Simulation summary

interface between Os (0001) and Ti-terminated PbTiO$_{3}$ (100) (tetragonal perovskite structure) by r2SCAN+rVV10 with HSE06 band edges → n-SBH 0.62 eV
P-6m2 WN(0001) on R-3 CaSnO3(0001) by r2SCAN+rVV10 (remark: this method failed a lab check: work of separation) → work of interfacial separation 0.95 J/m2
film of Si$_{0.9}$Nb$_{0.1}$O$_{2.05}$ on 4H-SiC by r2SCAN with hybrid band edges (remark: a learned potential made the glass; this method failed a lab check: barrier for electrons) → conduction band step from 4H-SiC to Si$_{0.9}$Nb$_{0.1}$O$_{2.05}$ 1.784 eV
Pt(111) on N-ended TaN(10−12) (tungsten carbide structure) by r2SCAN+rVV10 (remark: this method failed its lab check) → work of separation (WoS) 2.62 J/m2, W$_{adh}$ (upper limit 2 × metal surface energy) 2.62 J/m2, equilibrium wetting angle θ$_{eq}$ 76 °
sulfur substituted for arsenic at the interface of Al$_{0.5}$Ga$_{0.5}$As grown on GaAs(001), 1.56×10¹⁴/cm² by hybrid DFT (HSE06) → energy at the As site in bulk GaAs relative to the main interface site 0.16 eV, impurity energy on the As sublattice in the first atomic plane of GaAs, referenced to the principal interfacial site 0.08 eV, relative energy (As site in the 2nd atomic layer of Al$_{0.5}$Ga$_{0.5}$As vs. main interface site) 0.00 eV, energy at the As site in bulk Al$_{0.5}$Ga$_{0.5}$As relative to the main interface site -0.01 eV
film of Mo$_{2}$C (101) [Pbcn] on YSF (0001) [P6$_{3}$/mmc] by r2SCAN+rVV10 → shortest distance across the interface 2.04 angstrom, interface dipole (ID) -0.60 eV
interface between Ag (111) and BaWO$_{4}$ (001) (scheelite structure) by r2SCAN+rVV10 → interfacial distance 2.55 angstrom
film of YSi$_{2}$ (103) [I4$_{1}$/amd] on GdNbO$_{4}$ (010) [C2/c] by r2SCAN+rVV10 (remark: this method failed a lab check: work of separation) → work of interfacial separation 0.65 J/m2
CoAl/GaSb (001) by DFT (r2SCAN) → interfacial energy per unit area (γ$_{int}$) 1.38 J/m2
film of SrZrO$_{3}$ (100) [Pm$\bar{3}$m] on ZnS (110) [F$\bar{4}$3m] by r2SCAN+rVV10 → work of interfacial separation 0.79 J/m2, shortest distance across the interface 1.95 angstrom, interface dipole (ID) -2.61 eV
HfNi$_{2}$Si$_{2}$/c-BN (001) by r2SCAN with HSE06 band edges (remark: this method failed its lab check) → n-SBH 2.80 eV, p-SBH 2.99 eV
Pm-3m PrCd(100) on Fm-3m CdO(100) by r2SCAN+rVV10 with HSE06 band edges (remark: this method failed a lab check: a barrier's change between two metals on one substrate; 4f levels left out) → n-SBH -1.45 eV, p-SBH 2.33 eV
film of Ra (100) [Im$\bar{3}$m] on Yb (100) [Fm$\bar{3}$m] by r2SCAN+rVV10 → work of interfacial separation 0.69 J/m2, shortest distance across the interface 4.18 angstrom
Te-doped MoSi$_{2}$(110)/Si(001) interface (Te on Si site), 1.12×10¹⁴/cm² by hybrid DFT (HSE06) (remark: an idealized interface; the same calculation in r2SCAN failed its lab check) → n-type Schottky barrier height 0.35 eV, φ$_{B}$,p 0.80 eV
Au$_{5}$Sn/CdSe (0001) by r2SCAN with HSE06 band edges (remark: this method failed its lab check) → n-SBH 0.12 eV, p-SBH 1.30 eV
TiNi on β-Ga2O3(100) by r2SCAN with HSE06 band edges (remark: this method failed its lab check) → n-SBH 0.00 eV, p-SBH 4.19 eV
HfOs on 3C-SiC(110) by DFT (r2SCAN) → interfacial energy per unit area (γ$_{int}$) 2.06 J/m2
film of PbS (100) [Fm$\bar{3}$m] on Cu$_{2}$HgSiSe$_{4}$ (010) [Pmn2$_{1}$] by r2SCAN+rVV10 → work of interfacial separation 0.33 J/m2, shortest distance across the interface 3.19 angstrom, interface dipole (ID) 0.05 eV
film of Ti$_{2}$Se (100) [Pnnm] on La$_{2}$Hf$_{2}$O$_{7}$ (110) [Fd$\bar{3}$m] by r2SCAN+rVV10 (remark: this method failed a lab check: work of separation) → work of interfacial separation 1.33 J/m2
interface between Sc (0001) and ZrC (001) (rock salt structure) by r2SCAN+rVV10 → work of separation (WoS) 2.78 J/m2, W$_{adh}$ (upper limit 2 × metal surface energy) 2.78 J/m2, interfacial distance 1.87 angstrom
film of Zr$_{5}$Ge$_{3}$ (10$\bar{1}$0) [P6$_{3}$/mcm] on TiAl$_{3}$ (001) [I4/mmm] by r2SCAN+rVV10 → work of interfacial separation 3.40 J/m2, shortest distance across the interface 2.71 angstrom, contact potential difference V$_{CPD}$ 0.05 eV
film of AlF$_{3}$ (10$\bar{1}$4) [R$\bar{3}$c] on ZnSnAs$_{2}$ (110) [I$\bar{4}$2d] by r2SCAN+rVV10 with HSE06 band edges → valence band step from ZnSnAs$_{2}$ to AlF$_{3}$ -7.22 eV, conduction band step from ZnSnAs$_{2}$ to AlF$_{3}$ 2.88 eV
vertical GaS/PbBi$_{2}$Te$_{4}$ heterostructure of monolayers by r2SCAN+rVV10 with HSE06 band edges (remark: this method failed a lab check: barrier for holes) → valence band step from GaS to PbBi$_{2}$Te$_{4}$ 1.264 eV
film of Tm (10$\bar{1}$1) [P6$_{3}$/mmc] on CaF$_{2}$ (111) [Fm$\bar{3}$m] by r2SCAN+rVV10 (remark: this method failed a lab check: work of separation) → work of interfacial separation 0.89 J/m2
film of LiCl (100) [Fm$\bar{3}$m] on BaTiO$_{3}$ (100) [Amm2] by r2SCAN+rVV10 with HSE06 band edges → valence band step from BaTiO$_{3}$ to LiCl 0.18 eV, conduction band step from BaTiO$_{3}$ to LiCl 4.55 eV
HfAl3 on ZnSe(001) by r2SCAN with HSE06 band edges (remark: this method failed its lab check) → n-SBH 0.59 eV, p-SBH 1.70 eV
film of InTaO$_{4}$ (110) [P2/c] on CdS (110) [F$\bar{4}$3m] by r2SCAN+rVV10 with HSE06 band edges → valence band step from CdS to InTaO$_{4}$ -1.77 eV, conduction band step from CdS to InTaO$_{4}$ 1.48 eV
film of NbAs$_{2}$ (001) [C2/m] on Sb$_{2}$S$_{3}$ (100) [Pnma] by r2SCAN+rVV10 → shortest distance across the interface 2.37 angstrom, interface dipole (ID) -0.72 eV
TiGa$_{3}$/c-BN (001) by r2SCAN with HSE06 band edges (remark: this method failed its lab check) → n-SBH 3.46 eV, p-SBH 2.32 eV
film of Rh (100) [Fm$\bar{3}$m] on InGaO$_{3}$ (11$\bar{2}$0) [P6$_{3}$/mmc] by r2SCAN+rVV10 → shortest distance across the interface 2.13 angstrom, interface dipole (ID) 1.09 eV
film of Mo$_{2}$GaC (10$\bar{1}$0) [P6$_{3}$/mmc] on Sn (100) [I4$_{1}$/amd] by r2SCAN+rVV10 → work of interfacial separation 1.40 J/m2, shortest distance across the interface 2.46 angstrom, contact potential difference V$_{CPD}$ 0.30 eV
Os$_{3}$Hf in contact with SiO$_{2}$ by r2SCAN with HSE06 band edges (remark: a learned potential made the glass; doubtful) → p-SBH 5.17 eV